Calculated properties

We ran r²SCAN+rVV10 on the reaction O-H* + W(NtBu)2(NMe2)2 → O-W(NtBu)2(NMe2)* + HNMe2 (first ligand exchange) on α-cristobalite SiO2(101) with 4.9 Q3 silanols (single Si-OH) per nm² (1.63 nm² cell) (remark: this method missed its lab check on barriers) and found that its surface reaction barrier from the adsorbed reactant, E_act is 0.16 eV, its TS energy vs. separated reactants is -1.05 eV, its backward barrier from the adsorbed products is 0.75 eV and its overall energy barrier including desorption (largest rise from any state to a later one) is 0.67 eV.
When the reaction aniline → NHPh* + H* (by N-H scission, on the surface's metal atoms) on (2×1) oxygen-covered Mo(110) surface (½ ML in threefold sites) (1.12 nm² cell) is calculated with rev-vdW-DF2//r²SCAN+rVV10 (remark: r2SCAN+rVV10 missed its lab check on barriers), the ETS − EIS, with the adsorbed state as initial state (IS) is 1.10 eV and the apparent activation energy relative to the separated reactants is -0.12 eV.
We ran HSE06-D3(BJ)//r²SCAN+rVV10 on the reaction P (second layer) + Si (top layer) → P (top layer) + Si (second layer) (direct exchange between the top two layers; the two bonded atoms swap places directly, with no adatom or vacancy to help) on clean strained-Si (001) surface (2×1, +3.0% in-plane strain) (2.51 nm² cell) (remark: not checked against measurements; a bare dimer is flat rather than buckled in some state; its electronic state is in doubt; on this stretched face a flat dimer may be lower) and found that its barrier height is 1.34 eV and its reverse activation barrier Ea(rev) is 2.00 eV.
We ran HSE06-D3(BJ)//r²SCAN+rVV10 on the reaction H* + H* → H2(g) (recombinative desorption) at two top atoms that surface each other across a trough (Ga-H and As-H) on otherwise bare GaAs(110) (1.35 nm² cell) (remark: r2SCAN+rVV10 missed its lab check on barriers) and found that its barrier height is 0.73 eV and its backward barrier from the adsorbed products is 1.02 eV.
We ran HSE06-D3(BJ)//r²SCAN+rVV10 on the reaction SiHCl3(g) → SiCl3* + H* (dissociative adsorption) at two top atoms that surface each other across a trough (bare Si and bare Si) on otherwise H-covered Si(110) (1.25 nm² cell) (remark: r2SCAN+rVV10 missed its lab check on barriers) and found that its surface reaction barrier from the adsorbed reactant, E_act is 0.26 eV, its TS energy vs. separated reactants is -0.25 eV, its reverse activation barrier Ea(rev) is 2.29 eV and its overall kinetic barrier (largest cumulative energy climb between any state and a later one) is 0.26 eV.
When the reaction SiH2Cl2(g) → SiH2Cl* + Cl* (dissociative adsorption) at the two atoms of one dimer (bare Si and bare Si) on otherwise H-terminated Si0.25Ge0.75(001)-(2×1) (2.51 nm² cell) is calculated with RPBE//r²SCAN+rVV10 (remark: r2SCAN+rVV10 missed its lab check on barriers; one random arrangement of the alloy), the surface reaction barrier from the adsorbed reactant, E_act is -0.11 eV, the TS energy vs. separated reactants is 0.23 eV, the reverse activation barrier Ea(rev) is 1.84 eV and the overall kinetic barrier (largest cumulative energy climb between any state and a later one) is 0.34 eV.
We ran r²SCAN+rVV10 on the ligand transfer F* + SiHCl(CH3)2 → Cl* + SiHF(CH3)2, which hands Cl to a top Al atom (originally bonded to 2 O and 2 F) on fluorinated α-Al2O3 (0001) surface with an F coverage of 10.2 nm⁻² (1.37 nm² cell) (remark: this method missed its lab check on barriers; the starting site has a lower form) and found that its forward activation barrier starting from the adsorbed reactant is 0.49 eV, its ETS relative to the separated reactants is -0.26 eV, its backward barrier from the adsorbed product state is 0.58 eV and its overall barrier including desorption (largest rise from any state to a later one) is 0.65 eV.
We ran RPBE//r²SCAN+rVV10 on the reaction PH2C(CH3)3(g) → PHC(CH3)3* + H* (dissociative adsorption) at the two atoms of one dimer (bare Ge and bare Ge) on Ge(001)-(2×1):H surface, apart from the reacting sites (2.56 nm² cell) (remark: r2SCAN+rVV10 missed its lab check on barriers) and found that its surface reaction barrier from the adsorbed reactant, E_act is 0.74 eV, its TS energy vs. separated reactants is 0.33 eV and its reverse activation barrier Ea(rev) is 0.98 eV.
We ran rev-vdW-DF2//r²SCAN+rVV10 on the reaction O-H* + Hf(OtBu)4 → O-Hf(OtBu)3* + tBuOH (first ligand exchange) on hydroxylated monoclinic HfO2(-111), with 2.3 terminal OH and 2.3 bridging OH per nm² (1.31 nm² cell) (remark: r2SCAN+rVV10 missed its lab check on barriers; a higher saddle may lie on the way; crowded by its periodic images) and found that its surface reaction barrier from the adsorbed reactant, E_act is 0.94 eV, its TS energy vs. separated reactants is -1.58 eV and its backward barrier from the adsorbed products is 0.37 eV.
We ran ωB97M-V//r²SCAN+rVV10 on the reaction O-H* + Hf(MeCp)2Me(OMe) → O-Hf(MeCp)2(OMe)* + CH4 (Hf(MeCp)2Me(OMe) = methoxo(methyl)bis(methylcyclopentadienyl)hafnium) on amorphous TiO2 surface with an OH density of 4.1 nm⁻² (1.46 nm² cell) (remark: r2SCAN+rVV10 missed its lab check on barriers; one patch of a glass that a learned potential made) and found that its ETS − EIS, with the adsorbed state as initial state (IS) is 0.58 eV and its apparent activation energy relative to the separated reactants is -1.17 eV.
When the etch step *Al + *OH + HF(g) + H2O(g) → *Al-F + H2O(g) + H2O(g) (HF turning OH into H2O, with H2O as the proton's relay) on (0001) surface of AlN with 3/4 of the first-layer aluminum atoms bonded to OH and 1/4 to H2O (1.00 nm² cell) is calculated with HSE06-D3(BJ)//r²SCAN+rVV10 (remark: not checked against measurements; a lower path may exist; other bonds change too; the polar slab has an unscreened field; the surface is metastable, as it has a lower form), the activation barrier (from an intermediate) is 0.72 eV, the ETS (relative to separated reactants) is -0.68 eV, the backward barrier from the surface-bound products is 0.89 eV and the overall energy barrier (largest increase from any state to a subsequent one, including desorption) is 1.20 eV.
We ran rev-vdW-DF2//r²SCAN+rVV10 on the reaction Cl* + H* → HCl(g) (recombinative desorption) at two bonded surface atoms (Si-Cl and Ge-H) on otherwise H-saturated Si(110) (1.25 nm² cell) (remark: r2SCAN+rVV10 missed its lab check on barriers) and found that its barrier height is 2.18 eV, its backward barrier from the adsorbed products is 0.07 eV and its overall energy barrier including desorption (largest rise from any state to a later one) is 2.36 eV.